DFT results

We ran r2SCAN+SOC on the (11-20) face of BaIr (No. 194) (d_slab = 10.5 Å) (remark: doubtful) and found that its N(E) within ~0.2 eV of E_F is 0.521 states/eV per atom.
We ran r2SCAN+rVV10 on the (100) face of V3Co7 (No. 12) (d_slab = 18.6 Å) (remark: doubtful: the cells may be in different spin or electronic states, so their differences needn't come from the stated change) and found that its specific surface energy is 3.35 J m-2.
When a neutral vanadium vacancy (6-fold site) in Ti2V11 (No. 166) (cell size N_atoms = 52) is calculated with r²SCAN, the average outward displacement of the defect's nearest neighbors is -0.398 Å and the greatest distance moved by any host atom is 0.450 Å.
When Cd substituting for Cu in SrCu2O2 (I41/amd) (12.5% Cd) is calculated with r²SCAN (remark: doubtful: the cells may differ in a second way, such as a distortion that only some of them made, so their differences needn't come from the stated change), the average of the 2 shortest interatomic distances from the doping site is 2.276 Å.
When the (10-11) face of magnesium hafnate (No. 148) (d_slab = 17.5 Å) is calculated with GGA-PBEsol, the ionization energy is 6.26 eV.
When the (110) face of SrCa3Ge2 (No. 26) (d_slab = 8.5 Å) is calculated with HSE12s, the computed E_g (direct) is 0.341 eV.
When Sn2GeN4 (No. 74) is calculated with GGA-PBEsol, the bulk modulus B is 189 GPa.
We ran HSE06+D3 on a two-dimensional structure of HfTiS2Se2 (No. 6) (1-layer) and found that its ionization energy is 5.99 eV.
When Hf2Ga2Al (No. 127) is calculated with MS-PBEl, the N(E) within ~0.4 eV of E_F is 0.440 states/eV per atom.
When LaAgO (P4/nmm) is calculated with GGA-PBEsol, the G_Hill is 23.32 GPa, the isotropic Young's modulus in the Voigt–Reuss–Hill (VRH) scheme is 62.70 GPa, the C11 is 112.5 GPa, the C12 is 46.62 GPa, the C13 is 48.42 GPa and the C33 is 94.07 GPa.
When the (110) face of Ba2YMoO6 (No. 225) (d_slab = 11.8 Å) is calculated with r²SCAN, the N(E) within ~0.2 eV of E_F is 0.533 states/eV per atom.
We ran r²SCAN on a neutral Nb vacancy in AlHfNbO6 (No. 102) (relative to the pure elements, supercell of 36 atoms) and found that its formation energy is 17.04 eV.
When B2NP (No. 26) is calculated with SCAN (remark: doubtful: it includes the strain energy of another functional's geometry), the E_f is -0.46 eV/atom.
We ran HSE06 on Sc3Hf (No. 59) and found that its computed E_g is 0.00 eV.
When a neutral C vacancy (next to 3 Mo, 2 Nb and 1 Ti) in TiMo2NbC4 (P-1) (32-atom cell, from the pure elements) is calculated with GGA-PBEsol, the formation energy is -0.46 eV.
When a substitutional Hf impurity at the Ta site in YTaGe (No. 139) (on 1 of 10 sublattice sites) is calculated with HSE06, the substitution energy E_sub is -0.07 eV.
We ran MACE-MPA-0 (machine-learned potential) on Sc6Pt4AlGa (No. 12) and found that its v_t (polycrystal) is 2.179 km s⁻¹ and its Θ_D (elastic) is 272.5 K.
We ran B3PW91 on CuHg2AlSe4 (No. 82) and found that its cell volume per atom is 25.6 Å3/atom.
When CsSrBi (No. 129) is calculated with GGA-PBEsol (remark: doubtful), the relative permittivity ε_r (electronic contribution, averaged over directions) is 7.092 and the static refractive index n(0) averaged over directions is 2.663.
We ran HSE06 on a substitutional Ta impurity at the Zr site (6-fold site) in Sc2Zr3C4 (No. 12) (on 1 of 9 sublattice sites) and found that its N(E) within ~0.4 eV of E_F is 0.240 states/eV per atom.
When Ag2ZrCl6 (R-3) is calculated with HSE12s, the computed E_g (direct) is 4.439 eV.
We ran HSE06+D3 on a two-dimensional structure of TaS2H (No. 160) (4L) (remark: doubtful) and found that its conduction band minimum below the vacuum level is 3.91 eV.
When the (100) face of Pt4Ag5 (No. 139) (d_slab = 8.5 Å) is calculated with r2SCAN+SOC (remark: doubtful: it includes the strain energy of another functional's geometry), the specific surface energy is 1.42 J m-2.
We ran GAM on a substitutional Zn impurity at the Mg site (site 2 of 3) in Ba2Mg4GaSn3 (No. 21) (on 1 of 12 sublattice sites) and found that its N(E) within ~0.4 eV of E_F is 0.372 states/eV per atom.
When a (010)-oriented slab of Y2CuTe (approximately 11 Å thick, indexed in the unit cell of the ordered structure) is calculated with GGA-PBEsol, the cell length a is 4.027 Å, the cell parameter along the b axis is 4.330 Å, the average nearest-neighbor distance is 2.851 Å and the z_max − z_min of the atomic positions is 8.961 Å.
When Ca5Zn4Ge (No. 123) is calculated with PET-OMat-S (machine-learned potential), the C44 is 27.57 GPa, the Poisson's ratio (Hill) is 0.249, the polycrystalline longitudinal sound velocity is 4.081 km s⁻¹, the v_t (polycrystal) is 2.360 km s⁻¹ and the Θ_D (elastic) is 267.1 K.
We ran HSE06 on a neutral native Ti interstitial in Ti6N (No. 162) (N-rich limit, 28-atom supercell) (remark: doubtful: it includes the strain energy of another functional's geometry) and found that its formation energy is 3.92 eV.
We ran HISS on the (11-20) surface of RhAl3 (P63/mmc) (10.6 Å film) and found that its computed E_g is 0.00 eV.
When a neutral Y vacancy (8-fold site) in Y3RhZn2 (P4/mmm) (24-atom cell, from the pure elements) is calculated with GGA-PBEsol, the formation energy is 2.33 eV.
We ran r2SCAN+SOC on the (11-20) face of AgSnBi (No. 166) (d_slab = 9.0 Å) (remark: doubtful: it includes the strain energy of another functional's geometry) and found that its specific surface energy is 0.48 J m-2.
When a neutral Sr vacancy (site 1 of 4) in Sr3Mg2 (No. 123) (cell size N_atoms = 40) is calculated with r²SCAN, the N(E) within ~0.4 eV of E_F is 0.981 states/eV per atom.
We ran optB88-vdW on a substitutional W dopant in palladium (on 1 of 27 sublattice sites) and found that its substitution energy E_sub is -1.43 eV.